Relaxed structures from a DFT study of interstitial B inside the layer in free-standing monolayer InSe

They can include metastable forms and reference structures, such as a clean host or a free molecule. Learned potentials proposed many of the starting structures, and made any amorphous part.

A slab (BIn72Se72, charge +2, net moment 1 μB), relaxed in rev-vdW-DF2:
145
Lattice="24.2958 0 0 -12.1479 21.0408 0 0 0 21" pbc="T T F"
Se 4.134 2.328 7.721
Se 20.162 2.297 7.717
Se 2.055 5.93 7.721
Se 10.029 19.803 7.743
Se 8.139 2.331 7.788
Se 12.149 2.331 7.797
Se 16.159 2.323 7.788
Se 10.134 5.845 7.797
Se 14.173 5.843 7.797
Se 18.225 5.838 7.831
Se -2.021 5.897 7.752
Se 6.086 5.852 7.829
Se 0.001 9.346 7.825
Se -4.055 9.374 7.787
Se 4.065 9.389 7.786
Se 8.107 9.356 7.797
Se 12.153 9.35 7.799
Se 16.198 9.35 7.798
Se -6.07 12.856 7.799
Se -2.025 12.859 7.799
Se 2.019 12.86 7.799
Se 6.068 12.857 7.796
Se 10.123 12.853 7.799
Se 14.176 12.852 7.799
Se -8.079 16.342 7.786
Se 8.064 16.329 7.786
Se -4.049 16.364 7.801
Se -0.007 16.36 7.799
Se 4.035 16.358 7.8
Se 12.145 16.359 7.821
Se -10.074 19.841 7.782
Se -6.08 19.874 7.822
Se -2.026 19.864 7.799
Se 2.011 19.861 7.798
Se 6.059 19.862 7.823
Se 0.051 2.361 8.676
In 4.078 0.03 9.098
In 8.121 0 9.096
In 20.213 0 9.098
In 6.157 3.504 9.089
In 10.149 3.517 9.096
In 14.148 3.514 9.096
In 18.14 3.49 9.088
In 21.853 3.702 9.105
In 2.44 3.754 9.111
In 0.023 7.018 9.095
In 8.134 7.031 9.097
In 12.153 7.018 9.095
In 16.175 7.025 9.097
In -4.071 7.074 9.09
In 4.088 7.088 9.089
In -2.033 10.537 9.097
In 2.037 10.538 9.097
In 6.097 10.533 9.096
In 10.133 10.515 9.095
In 14.172 10.514 9.095
In 18.208 10.528 9.095
In -4.048 14.026 9.096
In -0.003 14.03 9.096
In 4.044 14.022 9.095
In 8.091 13.993 9.096
In 12.149 13.993 9.097
In 16.202 14.003 9.095
In 10.07 17.441 9.091
In -6.065 17.517 9.097
In -2.023 17.528 9.096
In 2.011 17.525 9.096
In 6.051 17.506 9.097
In 14.212 17.461 9.093
In 12.092 20.586 9.085
In -0.006 21.037 9.095
In 4.012 21.032 9.097
B -0.515 1.812 10.49
In 4.079 0.03 11.903
In 8.121 0 11.904
In 20.213 0 11.9
In 6.156 3.504 11.911
In 10.149 3.517 11.904
In 14.148 3.514 11.904
In 18.14 3.49 11.912
In 21.852 3.705 11.897
In 2.439 3.752 11.885
In 0.023 7.018 11.905
In 8.133 7.031 11.903
In 12.153 7.018 11.905
In 16.175 7.025 11.904
In -4.071 7.075 11.911
In 4.087 7.087 11.911
In -2.033 10.537 11.903
In 2.037 10.538 11.904
In 6.096 10.533 11.904
In 10.133 10.515 11.905
In 14.172 10.514 11.905
In 18.208 10.528 11.905
In -4.048 14.026 11.905
In -0.003 14.03 11.904
In 4.044 14.021 11.905
In 8.091 13.993 11.905
In 12.149 13.993 11.905
In 16.202 14.003 11.905
In 10.07 17.441 11.91
In -6.065 17.517 11.904
In -2.023 17.528 11.904
In 2.011 17.525 11.904
In 6.051 17.506 11.903
In 14.213 17.459 11.909
In 12.098 20.584 11.922
In -0.006 21.037 11.905
In 4.013 21.032 11.903
Se 0.046 2.357 12.308
Se 8.138 2.331 13.212
Se 12.149 2.331 13.203
Se 16.158 2.323 13.213
Se 10.134 5.845 13.203
Se 14.173 5.843 13.203
Se 18.225 5.838 13.17
Se 6.086 5.851 13.172
Se 0.001 9.346 13.175
Se 12.153 9.35 13.201
Se -4.055 9.375 13.213
Se 4.064 9.388 13.214
Se 8.107 9.356 13.204
Se 16.198 9.35 13.203
Se -6.07 12.856 13.201
Se -2.025 12.859 13.201
Se 2.019 12.86 13.201
Se 6.068 12.857 13.205
Se 10.123 12.852 13.202
Se 14.176 12.852 13.201
Se -8.078 16.341 13.216
Se 8.064 16.329 13.215
Se -4.049 16.363 13.2
Se -0.006 16.36 13.201
Se 4.035 16.358 13.201
Se 12.145 16.359 13.181
Se -10.068 19.839 13.222
Se -6.078 19.874 13.179
Se -2.026 19.864 13.201
Se 2.011 19.861 13.202
Se 6.06 19.862 13.176
Se 4.132 2.328 13.278
Se 20.162 2.297 13.283
Se -2.021 5.9 13.25
Se 2.054 5.927 13.277
Se 10.029 19.804 13.258

A slab (BIn72Se72, charge +1), relaxed in rev-vdW-DF2:
145
Lattice="24.2958 0 0 -12.1479 21.0408 0 0 0 21" pbc="T T F"
Se -8.007 16.241 7.601
Se 8.007 16.242 7.602
Se 12.147 16.23 7.579
Se 8.072 9.289 7.738
Se 12.147 9.279 7.723
Se 16.223 9.289 7.739
Se -6.035 12.805 7.714
Se 6.035 12.805 7.714
Se 10.093 12.765 7.672
Se 14.202 12.764 7.672
Se -4.035 16.363 7.733
Se 4.035 16.364 7.734
Se -10.117 19.753 7.671
Se 10.118 19.754 7.673
Se 8.064 2.327 7.796
Se 12.148 2.322 7.79
Se 16.23 2.327 7.797
Se 3.959 2.382 7.837
Se 20.335 2.382 7.84
Se 6.03 5.815 7.828
Se 10.107 5.801 7.772
Se 14.187 5.801 7.773
Se 18.264 5.815 7.829
Se -4.022 9.341 7.777
Se 4.021 9.34 7.777
Se -2.013 12.857 7.766
Se 2.013 12.857 7.766
Se 0 16.374 7.753
Se -6.11 19.879 7.754
Se -2.038 19.882 7.78
Se 2.038 19.882 7.781
Se 6.11 19.879 7.756
Se -1.979 5.856 7.884
Se 1.977 5.854 7.885
Se 0 9.337 7.865
Se -0.003 2.112 8.816
In 10.055 17.326 8.843
In 14.241 17.325 8.84
In 12.148 13.913 8.924
In 12.147 6.963 9.048
In 10.117 10.448 9.002
In 14.178 10.448 9.002
In 6.074 10.492 9.036
In 18.221 10.492 9.036
In 8.081 13.945 8.974
In 16.215 13.944 8.973
In -4.053 14.024 9.028
In 4.052 14.025 9.029
In -6.089 17.502 8.988
In -2.025 17.532 9.048
In 2.025 17.533 9.048
In 6.089 17.502 8.99
In -8.17 21.018 9
In 8.17 21.019 9.003
In 6.057 3.478 9.113
In 10.114 3.478 9.079
In 14.181 3.478 9.079
In 18.237 3.479 9.115
In -4.046 7.046 9.115
In 4.045 7.045 9.114
In 8.094 6.978 9.069
In 16.201 6.979 9.07
In -2.036 10.547 9.096
In 2.035 10.547 9.096
In 0 14.045 9.057
In -4.077 21.023 9.07
In 0 21.027 9.078
In 4.076 21.024 9.072
In -0.001 7.049 9.225
In 2.173 3.653 9.33
In 22.12 3.656 9.332
In 12.149 19.986 9.341
In 0.001 1.374 11.433
B 12.148 20.183 11.626
In 12.147 13.899 11.729
In 10.122 17.324 11.656
In 14.174 17.321 11.653
In 3.901 0.024 11.799
In 20.396 0.025 11.802
In 10.123 10.458 11.808
In 14.172 10.458 11.809
In 6.113 10.556 11.84
In 18.182 10.556 11.84
In 8.112 13.992 11.784
In 16.184 13.991 11.784
In -4.074 14.062 11.836
In 4.074 14.063 11.837
In -6.128 17.52 11.796
In 6.127 17.52 11.798
In 6.053 3.48 11.928
In 10.114 3.477 11.887
In 14.18 3.478 11.888
In 18.24 3.481 11.93
In 8.104 6.988 11.875
In 12.147 6.969 11.857
In 16.19 6.988 11.875
In -4.107 7.159 11.923
In 4.106 7.158 11.922
In -2.053 10.605 11.901
In 2.052 10.605 11.901
In 0 14.078 11.864
In -2.037 17.548 11.852
In 2.037 17.548 11.853
In -4.117 21.029 11.88
In 0 21.029 11.888
In 4.117 21.03 11.882
In -0.001 7.14 12.041
In -2.219 3.878 12.137
In 2.214 3.876 12.136
Se -10.475 19.743 12.761
Se 10.477 19.746 12.765
Se 12.148 16.241 12.988
Se 8.102 9.337 13.138
Se 12.147 9.318 13.119
Se 16.192 9.338 13.139
Se 10.126 12.807 13.068
Se 14.169 12.807 13.068
Se -6.101 12.889 13.121
Se 6.101 12.889 13.121
Se -8.128 16.321 13.09
Se 8.128 16.322 13.091
Se -4.096 16.405 13.115
Se 4.095 16.405 13.116
Se -6.234 19.864 13.087
Se 6.234 19.865 13.088
Se 8.084 2.313 13.191
Se 12.147 2.322 13.178
Se 16.21 2.313 13.193
Se 6.066 5.844 13.18
Se 10.122 5.819 13.167
Se 14.172 5.819 13.167
Se 18.228 5.845 13.18
Se -4.101 9.479 13.201
Se 0 9.513 13.222
Se 4.1 9.478 13.201
Se -2.044 12.948 13.162
Se 2.043 12.948 13.162
Se 0 16.41 13.152
Se -2.066 19.876 13.154
Se 2.065 19.876 13.154
Se 4.03 2.285 13.261
Se 20.263 2.286 13.263
Se -0.003 2.978 13.421
Se -2.112 6.167 13.394
Se 2.111 6.165 13.392

A slab (BIn72Se72, net moment 1 μB), relaxed in rev-vdW-DF2:
145
Lattice="24.2958 0 0 -12.1479 21.0408 0 0 0 21" pbc="T T F"
Se -9.935 19.768 7.34
Se -8.005 16.272 7.555
Se -5.948 19.843 7.562
Se 8.097 2.347 7.712
Se 12.16 2.342 7.736
Se 4.005 2.405 7.703
Se 14.173 5.843 7.75
Se 6.067 5.851 7.739
Se 10.118 5.85 7.735
Se -4.025 9.313 7.749
Se 12.138 9.348 7.731
Se 16.2 9.336 7.732
Se -6.037 12.809 7.686
Se -1.986 12.823 7.729
Se 14.166 12.849 7.699
Se 10.109 12.853 7.733
Se -3.981 16.327 7.669
Se 0.05 16.351 7.73
Se 12.065 16.357 7.677
Se -1.963 19.865 7.693
Se -0.014 2.276 7.799
Se 16.218 2.343 7.781
Se 2.007 5.796 7.841
Se 18.226 5.824 7.778
Se 0.012 9.316 7.774
Se 4.048 9.335 7.764
Se 8.092 9.35 7.75
Se 2.051 12.843 7.757
Se 6.085 12.862 7.763
Se 4.087 16.372 7.775
Se 8.128 16.399 7.831
Se 2.074 19.871 7.754
Se 10.188 19.913 7.822
Se 20.279 2.324 7.924
Se -2.009 5.772 7.865
Se 6.148 19.893 7.856
In -10.061 17.494 8.725
In -8.037 21.001 8.752
In -8.066 13.998 8.947
In -6.039 17.517 8.879
In -11.823 20.877 8.9
In 12.18 -0.001 9.016
In 6.061 3.502 9.006
In 10.121 3.507 9.013
In 14.173 3.509 9.045
In 8.091 7.009 9.033
In 12.141 7.015 9.028
In 16.194 7.011 9.043
In -6.059 10.495 9.011
In -2.011 10.498 9.045
In 6.07 10.518 9.045
In 10.119 10.521 9.03
In 14.17 10.518 9.006
In -4.025 14.001 8.98
In 0.021 14.015 9.027
In 12.146 14.032 8.991
In -1.989 17.526 8.983
In 2.051 17.533 9.046
In -4.009 21.025 8.957
In 16.221 0.009 9.073
In 1.972 3.433 9.128
In 18.211 3.515 9.113
In 0.004 7.003 9.111
In 4.049 6.997 9.062
In 20.246 6.993 9.07
In 2.031 10.507 9.055
In 4.063 14.026 9.054
In 8.11 14.029 9.056
In 6.086 17.538 9.106
In 10.16 17.593 9.106
In -1.958 3.444 9.195
In 8.184 21.02 9.187
B -11.286 20.859 11.045
In 14.222 17.383 11.523
In 4.233 0.03 11.55
In -6.054 17.525 11.692
In 12.133 0.003 11.82
In 6.041 3.505 11.815
In 10.102 3.509 11.819
In 8.083 7.008 11.84
In 12.128 7.023 11.834
In 10.117 10.53 11.837
In 14.158 10.536 11.812
In 18.207 10.541 11.816
In -8.085 14.023 11.755
In -4.043 14.02 11.785
In 0.005 14.024 11.833
In 12.134 14.05 11.8
In -2.015 17.531 11.789
In -4.029 21.029 11.766
In 16.13 0.018 11.874
In 14.144 3.52 11.852
In 18.164 3.542 11.913
In 0.003 7.029 11.914
In 4.035 6.998 11.864
In 16.17 7.033 11.85
In 20.188 7.078 11.869
In -2.024 10.523 11.853
In 2.026 10.519 11.862
In 6.066 10.52 11.852
In 4.051 14.025 11.861
In 8.101 14.036 11.859
In 2.023 17.533 11.854
In 6.058 17.529 11.91
In 10.138 17.649 11.93
In 1.896 3.375 11.95
In -2.069 3.635 12.015
In 7.982 21.024 12.001
Se -10.178 19.915 12.432
In 23.626 0.45 12.503
Se -8.087 16.386 12.994
Se -4.063 16.371 13.041
Se 12.238 16.423 13.041
Se -6.06 19.838 13.02
Se 4.044 2.225 13.062
Se 8.075 2.314 13.078
Se 12.115 2.336 13.12
Se 6.069 5.821 13.137
Se 10.111 5.84 13.122
Se 14.146 5.86 13.136
Se 4.05 9.345 13.149
Se 8.099 9.349 13.129
Se -4.08 9.411 13.148
Se 12.145 9.365 13.118
Se 16.18 9.383 13.115
Se -6.08 12.884 13.085
Se -2.033 12.874 13.114
Se 2.021 12.861 13.142
Se 6.078 12.857 13.147
Se 10.142 12.872 13.128
Se 14.179 12.892 13.069
Se -0.016 16.364 13.116
Se -2.037 19.862 13.091
Se 1.972 19.869 13.149
Se 16.142 2.35 13.18
Se 20.183 2.375 13.222
Se 2.03 5.812 13.15
Se 18.182 5.89 13.179
Se -2.095 5.987 13.219
Se -0.001 9.381 13.173
Se 4.026 16.351 13.171
Se 8.116 16.367 13.158
Se 5.943 19.862 13.221
Se 9.786 19.782 13.577
Se -0.124 2.749 13.66

A slab (BIn72Se72, charge -1), relaxed in rev-vdW-DF2:
145
Lattice="24.2958 0 0 -12.1479 21.0408 0 0 0 21" pbc="T T F"
Se -9.974 19.822 7.369
Se 4.015 2.384 7.546
Se -8.026 16.303 7.48
Se -5.958 19.849 7.461
Se 8.109 2.346 7.587
Se 12.171 2.346 7.61
Se 14.177 5.847 7.63
Se 2.018 5.886 7.646
Se 6.059 5.866 7.598
Se 10.122 5.855 7.604
Se -4.029 9.325 7.625
Se 0.009 9.339 7.632
Se 16.198 9.343 7.617
Se 4.056 9.362 7.625
Se 8.095 9.359 7.624
Se 12.141 9.357 7.615
Se -6.049 12.826 7.577
Se -1.991 12.836 7.604
Se 2.053 12.858 7.634
Se 6.092 12.879 7.643
Se 10.116 12.865 7.632
Se 14.162 12.862 7.601
Se -3.988 16.336 7.56
Se 0.052 16.359 7.614
Se 12.068 16.372 7.601
Se -1.956 19.867 7.576
Se 2.087 19.874 7.638
Se 0.006 2.307 7.677
Se 16.23 2.345 7.668
Se -2.001 5.781 7.749
Se 18.23 5.825 7.658
Se 4.097 16.383 7.669
Se 8.141 16.416 7.74
Se 20.299 2.326 7.836
Se 6.168 19.898 7.759
Se 10.266 19.949 7.853
In 4.133 0.002 8.71
In -10.073 17.525 8.681
In 6.034 3.503 8.847
In -8.071 14.018 8.849
In -6.039 17.537 8.781
In -4.01 21.03 8.837
In 12.187 0.005 8.891
In 10.123 3.511 8.884
In 14.181 3.511 8.923
In -4.034 6.995 8.944
In 8.077 7.005 8.897
In 12.139 7.016 8.903
In 16.203 7.012 8.922
In -6.056 10.504 8.893
In -2.004 10.502 8.916
In 2.03 10.508 8.925
In 6.066 10.525 8.919
In 10.115 10.522 8.913
In 14.171 10.525 8.894
In -4.026 14.006 8.863
In 0.02 14.018 8.905
In 4.064 14.029 8.937
In 8.11 14.036 8.949
In 12.147 14.046 8.901
In -1.99 17.531 8.869
In 2.053 17.538 8.931
In 16.234 0.014 8.96
In 18.231 3.518 9.002
In 2.016 3.581 9.027
In 0.02 7.025 9.006
In 4.044 7.025 8.959
In 6.092 17.547 9.009
In 10.167 17.597 9.04
In -11.785 21.025 9.002
In -1.906 3.452 9.093
In 8.195 21.034 9.11
B 1.03 0.232 11.138
In 14.181 17.469 11.473
In -7.813 21.014 11.517
In 1.743 2.468 11.609
In -6.038 17.51 11.593
In -4.006 21.032 11.648
In 12.143 0.007 11.695
In 5.991 3.502 11.655
In 10.094 3.51 11.688
In 14.145 3.52 11.73
In 8.054 6.994 11.703
In 12.122 7.02 11.708
In 16.178 7.03 11.729
In 20.209 7.07 11.741
In -6.085 10.545 11.697
In -2.007 10.5 11.724
In 2.022 10.495 11.736
In 6.041 10.493 11.725
In 10.106 10.521 11.718
In 14.158 10.537 11.699
In -8.095 14.046 11.656
In -4.034 14.003 11.667
In 0.004 14.014 11.71
In 4.044 14.012 11.743
In 12.134 14.055 11.71
In -2.014 17.529 11.675
In 2.019 17.531 11.738
In 16.13 0.019 11.761
In 18.177 3.539 11.802
In 3.935 6.929 11.768
In 0.085 6.963 11.815
In 8.082 14.009 11.751
In 6.047 17.524 11.813
In -2.013 3.612 11.923
In 10.103 17.585 11.862
In 7.961 21.026 11.918
Se -10.124 19.974 12.411
In 23.577 0.381 12.534
Se 8.062 2.325 12.929
Se 2.013 5.655 12.939
Se -4.046 16.345 12.932
Se -8.103 16.412 12.886
Se 4.082 2.192 12.952
Se 12.114 2.34 12.993
Se 6.055 5.811 12.989
Se 10.102 5.842 12.987
Se 14.145 5.863 13.009
Se 4.04 9.326 13.016
Se 8.089 9.337 12.998
Se -4.079 9.412 13.018
Se -0.001 9.365 13.04
Se 12.143 9.361 12.997
Se 16.182 9.382 12.994
Se 6.062 12.832 13.03
Se -6.084 12.89 12.968
Se -2.028 12.857 12.99
Se 2.015 12.85 13.014
Se 10.134 12.86 13.017
Se 14.181 12.887 12.967
Se -0.016 16.356 12.997
Se 12.227 16.409 12.98
Se -5.961 19.785 12.963
Se -2.012 19.862 12.971
Se 1.972 19.868 13.032
Se 16.138 2.353 13.062
Se 20.181 2.378 13.116
Se 18.187 5.893 13.056
Se -2.088 5.989 13.083
Se 4.012 16.339 13.058
Se 8.074 16.322 13.078
Se 5.919 19.853 13.129
Se 9.711 19.701 13.508
Se -0.167 2.75 13.631
